Computed values

barium strontium nickel silicide (BaSr3Ni4Si4) (I4mm, No. 107), at 3 GPa / DFT (r2SCAN) / dilatation ΔV/V: -15.26 %
TiPt6Pd intermetallic (P4/mmm, No. 123), at 5 GPa / DFT (r2SCAN) / dilatation ΔV/V: -1.873 %
ZrVI6 (P-31m), at 8 GPa / r²SCAN+D3(BJ) (remark: not the ground state) / dilatation ΔV/V: -22.98 %
C2BrNO (P-1, No. 2), at 1.5 GPa / HSE06+D3 / dilatation ΔV/V: -15.32 %
Al2InP2Sb (I-4m2, No. 119), at 8 GPa / DFT (r2SCAN) / dilatation ΔV/V: -8.963 %
Be2SSe (I-42d), at 5 GPa / DFT (r2SCAN) / dilatation ΔV/V: -4.993 %
V8Pd intermetallic (I4/mmm, No. 139), at 3 GPa / DFT (r2SCAN) / dilatation ΔV/V: -1.454 %
hafnium zirconium lead oxide (HfZr2PbO8) (I-42m, No. 121), at 10 GPa / DFT (r2SCAN) / dilatation ΔV/V: -4.772 %
TiSi3C4 (P3m1, No. 156), at 2.5 GPa / DFT (r2SCAN) / dilatation ΔV/V: -1.171 %
barium lutetium oxide (Ba2Lu2O5) (P4/mmm, No. 123), at 12 GPa / DFT (r2SCAN) / dilatation ΔV/V: -9.371 %
Nb2Mo3 (R-3m), at 2 GPa / DFT (r2SCAN) / dilatation ΔV/V: -0.855 %
ordered PbS0.5Se0.5 (I41/amd, No. 141), at 1 GPa / hybrid DFT (HSE06) / dilatation ΔV/V: -1.774 %
Pb2HfZrO6 (P1), at 6 GPa / DFT (PBEsol) / dilatation ΔV/V: -4.794 %
LaLuZrGa2 intermetallic (I-4m2, No. 119), at 8 GPa / DFT (r2SCAN) / dilatation ΔV/V: -9.151 %
Ga2InN2As (P3m1, No. 156), at 15 GPa / DFT (r2SCAN) / dilatation ΔV/V: -9.995 %
indium monoxide (I4/mmm, No. 139), at 8 GPa / DFT (r2SCAN) / dilatation ΔV/V: -6.818 %
MoSiGe (P3212, No. 153), at 6 GPa / hybrid DFT (HSE06) / dilatation ΔV/V: -2.662 %
ZnMgSSe (P63mc, No. 186), at 1 GPa / DFT (r2SCAN) / dilatation ΔV/V: -1.527 %
B2PAs (P-4m2, No. 115), at 8 GPa / DFT (r2SCAN) / dilatation ΔV/V: -4.569 %
otavite (cadmium carbonate) (R-3c, No. 167), at 4.5 GPa / DFT (r2SCAN) / dilatation ΔV/V: -4.051 %
CrNi2Ag intermetallic (P4/mmm, No. 123), at 5 GPa / DFT (r2SCAN) / dilatation ΔV/V: -2.467 %
1T-HfSe2 (P-3m1), at 6 GPa / r²SCAN+D3(BJ) / dilatation ΔV/V: -11.42 %
strontium niobium oxide (Sr2NbO4) (I4/mmm, No. 139), at 10 GPa / DFT (r2SCAN) / dilatation ΔV/V: -5.985 %
thallium cadmium zinc fluoride (Tl2CdZnF6) (P4/mmm, No. 123), at 4 GPa / DFT (r2SCAN) / dilatation ΔV/V: -4.643 %
Ru5Ni intermetallic (P-6m2, No. 187), at 20 GPa / DFT (r2SCAN) / dilatation ΔV/V: -5.437 %
rubidium lithium iridium iodide (Rb2LiIrI6) (P-3m1, No. 164), at 1 GPa / hybrid DFT (HSE06) / dilatation ΔV/V: -9.064 %
AlBP2 (P3m1, No. 156), at 2.5 GPa / DFT (r2SCAN) / dilatation ΔV/V: -2.173 %
Mg2BaAs2O8 (R-3, No. 148), at 3 GPa / DFT (r2SCAN) / dilatation ΔV/V: -4.833 %
Zr2AgAuZn2 intermetallic (P-6m2, No. 187), at 2.5 GPa / DFT (r2SCAN) / dilatation ΔV/V: -1.968 %
barium hafnium oxide (Ba4Hf3O10) (I4/mmm, No. 139), at 4 GPa / DFT (r2SCAN) / dilatation ΔV/V: -2.578 %
SnPbSSe (R3m, No. 160), at 1.5 GPa / DFT (r2SCAN) / dilatation ΔV/V: -2.639 %
krypton (P63/mmc, No. 194), at 1 GPa / HSE06+D3 / dilatation ΔV/V: -23.62 %